First-principles data

According to LDA, BaIrO6Pd in #149 ((0001)-plane biaxial strain: -1.6%) has a calculated band-gap energy of 0.00 eV.